DFT results

formula  space group  functional  remark  result
triclinic PbCu2Se3O9  P-1  r²SCAN  -  energy offset ΔE to the next same-spin valence band 0.05 eV
monoclinic Na3H2F  C2/c  r2SCAN shifted to the HSE06 gap  -  static refractive index n(0) 1.53; electronic part of the relative permittivity (εel) 2.35; index of refraction at 589 nm 1.56; optical birefringence (λ → ∞) 0.011; birefringence at 589 nm 0.013; Abbe number Vd 26
Dy2Ni12As7  P-6  r²SCAN  -  dNN(Ni–As) 2.25 Å; dNN(Dy–As) 2.95 Å
tetragonal TiLaSi  P4/nmm  r²SCAN  -  La 5d PDOS at EF (states/eV/La atom) 0.51; La 4f PDOS at EF (states/eV/La atom) 0.055; Ti 3d PDOS at EF (states/eV/Ti atom) 0.69; Si 3p PDOS at EF (states/eV/Si atom) 0.10
orthorhombic AuGeSi  Amm2  r²SCAN  metallic, and in good metals electrons carry most of the heat  K/G 2.42; longitudinal speed of sound 3.84 km s⁻¹; transverse sound velocity 1.98 km s⁻¹; mean acoustic wave velocity 2.22 km s⁻¹; Debye temp. 238 K; minimum lattice thermal conductivity 0.56 W/mK
hexagonal Bi3CuPr5  P6_3/mcm  r2SCAN+rVV10  -  volume per atom 29.6 Å^3/atom
orthorhombic Ca3Si  Pnma  r²SCAN  -  localised surface plasmon Q factor (−ε1/ε2) for 633 nm light 0.00; solar absorptivity of the opaque material 51 %; visible light transmission (VLT) through a 10 nm film 31 %; hyperbolic spectral bandwidth Δ(ħω) 0.00 eV; average interband ε₂ between 800 and 2500 nm 17
tetragonal Sn2PtNi5  I4/mmm  r²SCAN  -  mean Ni Bader volume 11.8 Å³; mean Pt Bader volume 17.8 Å³; mean Sn Bader volume 14.7 Å³